Within r²SCAN, VCrB4 in Immm is found to have a formation energy of -0.55 eV/atom.

BaZnIn in P63/mmc was studied in r²SCAN, where its resistivity times mean free path along worst axis equals 56.3 ×10⁻¹⁶ Ω m².

Ni9S8 in Fm-3m was studied in r²SCAN, where its mean interband ε2 from 800 to 2500 nm equals 25.

ScHfNi2Sn2 in P3m1 was studied in r²SCAN, where its unscreened plasma energy of free electrons equals 2.56 eV, its least unscreened plasma energy over polarisations equals 2.31 eV, its lowest plasmon equals 15.83 eV, its sunlight absorbed by an opaque piece equals 53 %, its daylight through a 10 nm film equals 24 % and its width of hyperbolic range equals 0.00 eV.

Rb2HgU3S8 in Cm was studied in r2SCAN+rVV10, where its nearest neighbours (U–S) equals 2.59 Å, its nearest neighbours (Hg–S) equals 2.97 Å and its nearest neighbours (Rb–S) equals 3.25 Å.

Within r²SCAN, Sc6SiS5 in C2/m is found to have a shear modulus of 61.9 GPa, a Young's modulus of 153 GPa, a Poisson ratio of 0.24, a density of 3.48 g/cm³, a hydrostatic bulk modulus of 97.9 GPa and a universal anisotropy index of 0.66.

La2Au6Ga in P-3m1 was studied in r²SCAN, where its field gradient Vzz (La) equals -3.72 ×10²¹ V/m², its field gradient's asymmetry (La) equals 0.00, its quadrupole coupling size (La) equals 18.5 MHz, its highest NQR line (La) equals 3.97 MHz, its field gradient Vzz (Ga) equals 1.29 ×10²¹ V/m² and its field gradient's asymmetry (Ga) equals 0.00.

SrSc2Se4 in P2/m was studied in r2SCAN+rVV10 shifted to the HSE06 gap, where its calculated onset above band gap equals 1.03 eV, its onset of direct absorption at 10 per μm equals 2.89 eV, its direct absorption at 589 nm equals 0.087 per μm and its efficiency of an ideal solar cell 0.5 μm thick by direct absorption equals 7.3 %.

Within r2SCAN+rVV10, HfZrBi4 in I422 is found to have a permittivity at 633 nm (ε1) of 13 and a permittivity at 633 nm (ε2) of 30.

Within r²SCAN, AlB2-type DyGa2 is found to have a field gradient Vzz (Ga) of 0.59 ×10²¹ V/m², a field gradient's asymmetry (Ga) of 0.00, a quadrupole coupling size (Ga) of 2.42 MHz and a highest NQR line (Ga) of 1.21 MHz.

La5Rh2Bi in I4/mcm was studied in r²SCAN, where its formation energy equals -0.76 eV/atom.

Bi3Se2S2 in C2/m was studied in r2SCAN+rVV10, where its volume equals 29.3 Å³/atom.

Within r²SCAN, auerbakhite (Tl2MnAs2S5) is found to have an electron density of states mass of 1.3 m_e, an effective density of conduction states at 300 K of 3.7e+19 per cm³, a distance to the next conduction band of its spin of 0.00 eV, a hole mass of 1.8 m_e, a hole density of states mass of 2.9 m_e and an effective density of valence states at 300 K of 1.2e+20 per cm³.

AuAs3Te4 in I4/mmm was studied in r2SCAN+rVV10, where its permittivity at 633 nm (ε1) equals -37 and its permittivity at 633 nm (ε2) equals 17.

Within r²SCAN, LaPt2Sb in Pnma is found to have a states at Fermi level with spin-orbit coupling of 0.17 per eV per atom.

CrNi8 in I4/mmm was studied in r²SCAN, where its shear modulus equals 105 GPa, its Young's modulus equals 267 GPa, its Poisson ratio equals 0.27, its density equals 8.96 g/cm³, its hydrostatic bulk modulus equals 198 GPa and its universal anisotropy index equals 1.0.